Computed values

| Compound | Symmetry | Method | Computed Eg [eV] |
|---|---|---|---|
| half-Heusler ZrIrAs | - | DFT-HSE06 | 1.06 |
| In1 Mg1 Sc1 | P6_3/mmc | DFT-r2SCAN | 0.00 |
| Fe3 O8 | R-3m | DFT-HSE06 | 0.08 |
| Ca4 Mg1 O5 | C2/m | DD-RSH-CAM | 7.40 |